LDA run on ZnHgSTe (R3m) finished: density of states within about 0.2 eV of the Fermi level = 0.075 states/eV per atom
SevenNet-0 (machine-learned potential) run on Au2O3Cl (R-3m) finished: bulk modulus = 65 GPa
PBEsol run on Nb2Ta2CN3 (P4/mmm) finished: density of states within about 0.2 eV of the Fermi level = 0.463 states/eV per atom
MACE-MPA-0+D3(BJ) (machine-learned potential) run on Zn4GeSiO8 (I-4) finished: elastic constant C44 = 60.62 GPa, Poisson's ratio (Hill average) = 0.360, longitudinal speed of sound in a polycrystal = 6.022 km/s, transverse speed of sound in a polycrystal = 2.813 km/s, elastic Debye temperature = 412.1 K
PBEsol run on Al3Mo2 (Fmmm) finished: calculated band gap = 0.00 eV
PBEsol+U run on manganese metagermanate (R3c), at a pressure of 2.5 GPa (remark: not the ground state) finished: largest spin moment on one atom = 4.628 μB; vs experiment: MnGeO3 (orthopyroxene (enstatite type), Pbca) at ambient pressure: ordered moment = 4.27 μB (for Mn, 1.1 K, second Mn sublattice, neutron diffraction)
PBE+U run on Ca2VGe2O8 (P4bm) finished: volume = 14.7 Å³/atom
PBEsol run on SnGe3Si2N8 (Pm) (remark: doubtful: it includes the strain energy of another functional's geometry) finished: energy of formation = -0.36 eV/atom
PBEsol run on ZnLiCsF4 (P4/mmm) finished: mean electron mass = 0.52 m_e
r2SCAN run on barium indium niobate (P4/mmm), under biaxial strain of +3% in the (001) plane, other dimensions fixed (remark: doubtful) finished: hole mass (harmonic mean over directions) = 0.691 m_e
PET-OMAD-S (machine-learned potential) run on PbGe7 (P3m1) finished: elastic constant C44 = 23.61 GPa
PBE+D3(BJ) run on MoTaS4 (P-6m2) finished: volume = 18.0 Å³/atom